DFT results

crystal, space group, system, theory, result, expt.
AlHf₄N₃ (aluminum hafnium nitride), P6₃/mmc, -, r²SCAN+rVV10, density 12.02 g/cm³; energy above competing phases 22 meV/atom; cohesive energy 7.22 eV/atom; states at Fermi level 0.23 per eV per atom, -
BaAg₂Hg₂O₄ (barium silver mercury oxide), P4/nbm, -, r2SCAN, density 8.24 g/cm³; energy above competing phases -11 meV/atom; cohesive energy 3.18 eV/atom, -
Sr₁₆Cu₇FeO₂₈ (strontium copper iron oxide), P1, -, r²SCAN+U, density 5.39 g/cm³; energy above competing phases 7 meV/atom, -
Mg3NpN4, P2/c, -, r2SCAN, density 6.66 g/cm³; energy above competing phases 55 meV/atom; cohesive energy 4.77 eV/atom, -
olivine-type CaCoGeO₄, -, -, r²SCAN+U, density 4.33 g/cm³; energy above competing phases -6 meV/atom, -
Ba2In2O5, Ima2, -, r²SCAN+rVV10, density 6.40 g/cm³; energy above competing phases 9 meV/atom; cohesive energy 5.02 eV/atom, -
intermetallic Na₂Mg₅InSn₂, I4/mmm, -, r2SCAN, density 3.34 g/cm³; energy above competing phases 31 meV/atom; cohesive energy 2.17 eV/atom; states at Fermi level 0.26 per eV per atom, -
ScTiO (scandium titanium oxide), P3m1, without spin polarization, r2SCAN, density 4.39 g/cm³; cohesive energy 5.83 eV/atom; states at Fermi level 0.933 per eV per atom, -
intermetallic Mg₃₆TcIr₁₇, P4/mmm, -, r2SCAN, density 7.83 g/cm³; energy above competing phases 48 meV/atom; cohesive energy 3.81 eV/atom; states at Fermi level 0.32 per eV per atom, -
intermetallic Li₃MgAg₆, P2₁/m, -, r2SCAN, density 7.03 g/cm³; energy above competing phases 14 meV/atom; cohesive energy 2.51 eV/atom; states at Fermi level 0.28 per eV per atom, -
Pd3Cu3Ga2, P-4m2, -, r2SCAN, density 10.07 g/cm³; energy above competing phases 32 meV/atom; cohesive energy 4.09 eV/atom; states at Fermi level 0.26 per eV per atom, -
KAuTe (potassium gold telluride), P6₃/mmc, -, r2SCAN, density 6.42 g/cm³; energy above competing phases -49 meV/atom; cohesive energy 2.95 eV/atom, -
Zn₇Be₈PdS₁₆ (zinc beryllium palladium sulfide), P1, -, r2SCAN, density 3.50 g/cm³; energy above competing phases 100 meV/atom; cohesive energy 3.83 eV/atom, -
Ti₄C₃N, R3̄m, -, r2SCAN, density 5.03 g/cm³; energy above competing phases 6 meV/atom; cohesive energy 7.04 eV/atom; states at Fermi level 0.18 per eV per atom, -
CeRh2GeSi, I4mm, -, r2SCAN, density 8.46 g/cm³; energy above competing phases -4 meV/atom; cohesive energy 5.71 eV/atom; states at Fermi level 0.65 per eV per atom, -
Sc5P4Se, I4/m, -, r2SCAN, density 3.72 g/cm³; energy above competing phases 4 meV/atom; cohesive energy 5.40 eV/atom; states at Fermi level 0.20 per eV per atom, -
Ag2ZnSnSeS3, Cm, -, r2SCAN, density 5.04 g/cm³; energy above competing phases 25 meV/atom; cohesive energy 3.18 eV/atom, -
intermetallic Li₂CuSn, Fm3̄m, -, r2SCAN, density 5.34 g/cm³; cohesive energy 2.74 eV/atom; states at Fermi level 0.279 per eV per atom, -
Zr₃Cu₄Ge₆ (zirconium copper germanide), I4/mmm, -, r2SCAN, density 7.67 g/cm³; energy above competing phases 17 meV/atom; cohesive energy 4.75 eV/atom; states at Fermi level 0.23 per eV per atom, -
RbGaGeAs₄, Pnma, -, r²SCAN+rVV10, density 4.90 g/cm³; energy above competing phases -13 meV/atom; cohesive energy 3.25 eV/atom, -
Cd₄BeSe₅ (cadmium beryllium selenide), I4̄, -, r²SCAN+rVV10, density 5.54 g/cm³; energy above competing phases 15 meV/atom; cohesive energy 3.03 eV/atom, -
CaHf₄N₆ (calcium hafnium nitride), C2/m, -, r2SCAN, density 9.23 g/cm³; energy above competing phases 33 meV/atom; cohesive energy 6.95 eV/atom, -
TiW7, P4/mmm, -, r2SCAN, density 17.43 g/cm³; energy above competing phases -1 meV/atom; states at Fermi level 0.35 per eV per atom, -
HfCuGe, Pnma, -, r2SCAN, density 11.09 g/cm³; energy above competing phases 16 meV/atom; cohesive energy 5.25 eV/atom; states at Fermi level 0.40 per eV per atom, -
Li2TiSiO5, P4/nmm, -, r2SCAN, density 3.11 g/cm³; energy above competing phases -18 meV/atom; cohesive energy 5.90 eV/atom, -
KGe₃AsP₂, Pmc2₁, -, r²SCAN+rVV10, density 3.66 g/cm³; energy above competing phases 14 meV/atom; cohesive energy 3.57 eV/atom, -
Ba₂Zn(PO₄)₂, P2₁/c, -, r2SCAN, density 4.44 g/cm³; energy above competing phases 85 meV/atom; cohesive energy 5.44 eV/atom, -
RuSi₂ (ruthenium silicide), Cmce, -, r2SCAN, density 6.25 g/cm³; energy above competing phases -46 meV/atom; cohesive energy 5.77 eV/atom, -
Ti₄VC₅ (titanium vanadium carbide), I4/mmm, -, r2SCAN, density 5.09 g/cm³; energy above competing phases 21 meV/atom; cohesive energy 7.03 eV/atom; states at Fermi level 0.25 per eV per atom, -
intermetallic Sc₃₁ZrAg₃₂, Im3̄m, -, r2SCAN, density 6.42 g/cm³; energy above competing phases 8 meV/atom; cohesive energy 3.73 eV/atom; states at Fermi level 0.68 per eV per atom, -
titanite-type CaSi₂O₅, -, -, r²SCAN+rVV10, density 3.67 g/cm³; energy above competing phases 34 meV/atom; cohesive energy 6.45 eV/atom, -
orthorhombic potassium calcium chloride, -, -, r²SCAN+rVV10, density 2.21 g/cm³; energy above competing phases -6 meV/atom; cohesive energy 4.04 eV/atom, "density = 2.155 g/cm³ (chlorocalcite, calculated from unit cell, X-ray)"